Q: What does r²SCAN give for tetragonal Sr$_{3}$Zr$_{2}$O$_{7}$ in I4/mmm, #139?
A: The ρ is 5.16 g/cc, the formation energy with respect to competing phases is 37 meV per atom and the E$_{coh}$ per atom is 6.51 eV per atom.

Task: estimate the r2SCAN+rVV10 result for a (100)-oriented rock-salt lanthanum monoselenide surface.
Answer: surface energy γ 0.70 J m-2

Task: estimate the r²SCAN result for Si: silicon with 1 O and 3 H added, in charge state −1, structure e99217.
Answer: total energy change from the initial state -1.98 eV

Q: What does HSE give for fourfold vacancy in ZrO2 at Δμ(O) = −2 eV?
A: The relaxation energy E$_{rel}$ of the first electron is 1.18 eV, the E$_{opt}$ of the first trapped electron is 3.24 eV, the effective correlation energy U is 0.373 eV and the binding energy E$_{b}$ is 0.000 eV.

Task: estimate the GGA-PBEsol result for orthorhombic La$_{3}$Au$_{4}$Ge$_{4}$ in Immm, #71.
Answer: ρ 10.27 g/cc and density of states at the Fermi level 0.37 per eV per atom

Task: estimate the HSE06+D3 result for CsAs4O6F in C2/m.
Answer: volume 17.5 Å³ per atom

Task: estimate the HSE result for PbGeS2 in P21/m.
Answer: calculated E$_{g}$^dir 1.19 eV

Q: What does r²SCAN give for TiN: the TiN(001) surface with 1 C, 1 O and 2 H added, and 1 Ti removed, structure a44e29?
A: The total energy change from the initial state is -1.67 eV.

Task: estimate the r²SCAN result for CsK3F4 in Pm-3m.
Answer: magnetic moment per atom 0.00 μB per atom

Q: What does VASP (PBEsol) give for GaAs containing 2×10¹³ Ge atoms/cm³ and strained by +0.3% (remark: the next with an even envelope)?
A: The energy splitting to the next level is 9.98 meV.

Q: What does r2SCAN+rVV10 give for a (0001)-oriented rhombohedral TlPb$_{2}$Cl$_{2}$F$_{5}$ surface in R3m, #160?
A: The IP is 8.25 eV.

Task: estimate the r²SCAN result for YO(OH) in P21/m.
Answer: magnetic moment per atom 0.00 μB per atom